DFT results

| Crystal | Method | Remark | Result |
|---|---|---|---|
| amorphous Co60P25Zr15 | r2SCAN meta-GGA | a learned potential made the glass | mass density 7.50 g/cm3 |
| a-Ag–Te–Se (5 at.% Ag, 25 at.% Te and 70 at.% Se) | r2SCAN+rVV10 | a learned potential made the glass | mass density 5.04 g/cm3 |
| a-SiGeBOx (Si:Ge:B = 72:21:7) | r2SCAN+rVV10 | a learned potential made the glass | mass density 2.500 g/cm3; elastic modulus (E) 59.240 GPa; mean coordination of the cations 3.930; average bond length 1.634 Å; ΔE_f -2.680 eV/atom |
| a-MgAlHfOx (Mg:Al:Hf = 39:37:24) | r2SCAN+rVV10 | a learned potential made the glass | mass density 5.091 g/cm3; elastic modulus (E) 142.178 GPa; mean coordination of the cations 5.127; average bond length 1.978 Å; ΔE_f -3.262 eV/atom |